Calculated properties

crystal & space group & case & theory & remark & result \\
\hline
Ti2N & P42/mnm & ruthenium in an interstitial position & r2SCAN & - & magnetic moment on the Ru atom 0.0 Bohr magnetons; defect relaxation volume 15.1 Å3; minimum Ru-Ti distance 2.04 Å \\
hydroxylated monoclinic HfO2(-111), with 2.3 terminal OH and 2.3 bridging OH per nm² & - & C atom (bonded to 3 C and Hf; one of 2 alike) of intact adsorbed Hf(MeCp)2Me(OMe), coverage 0.76 per nm² & PBEsol ΔSCF on r²SCAN+rVV10 geometries & its lab check passed, but had no case like this & C 1s binding energy (referenced to the vacuum level of the adsorbate-free surface, calibrated to one measured line) 289.77 eV \\
non-crystalline SiO2 with 4.1 surface OH groups per square nanometer & - & reaction [C6H4N3]* + Hf(NMe2)4 → NMe2* + [C6H4N3]Hf(NMe2)3 (Hf(NMe2)4 = tetrakis(dimethylamido)hafnium) at a full inhibitor layer of benzotriazole (bound by benzotriazole + OH* → C6H4N3* + H2O; 2.1 per nm²), less one molecule per cell,, surface cell area 1.45 nm² & r²SCAN+rVV10 & not checked against measurements; one patch of a glass that a learned potential made; the reference layer relaxed to a lower form; the slab has a lower form & reaction energy to the adsorbed products, relative to the separated reactants -1.78 eV; overall energy change of reaction from isolated reactants to isolated products -0.34 eV \\
elementary step CH3Cl* + * → CH3* + Cl* on Al3Ti(110) with Al termination & - & - & harmonic transition-state theory on optB88-vdW//rev-vdW-DF2 & the same calculation in rev-vdW-DF2 missed its lab check on barriers & log10 of the forward rate constant in s⁻¹ at 200 °C 5.7; log10 of the forward rate constant in s⁻¹ at 300 °C 6.9; log10 of the forward rate constant in s⁻¹ at 400 °C 7.7; log10 of the reverse rate constant in s⁻¹ at 300 °C, per site at unit coverages -6.6; log10 of the reactive sticking probability at 300 °C -4.8 \\